First-principles data

Q: What does r2SCAN+rVV10 give for triclinic La12Sn5S28 (P1)?
A: The effective electron mass at 19° to the c direction is 5.8 m0, the m_e* at 17° from the (100) plane normal is 8.4 m0 and the electron mass 21° off the [01−1] direction is 28 m0.

Q: What does r²SCAN give for Mn2PdPt5 (Pbam)?
A: The electronic DOS at the Fermi energy is 0.75 per eV per atom.

Task: estimate the r2SCAN+rVV10 result for cubic Sr4P (Pm-3m).
Answer: average volume of strontium atoms by Bader partitioning 44.3 Å³ and average volume of phosphorus atoms by Bader partitioning 47.7 Å³

Q: What does r2SCAN+rVV10 give for orthorhombic Cs2SrCdSb2 (Pmc21)?
A: The average volume of cesium atoms by Bader partitioning is 37.1 Å³, the average volume of strontium atoms by Bader partitioning is 21.8 Å³, the average volume of cadmium atoms by Bader partitioning is 27.1 Å³ and the average volume of antimony atoms by Bader partitioning is 49.5 Å³.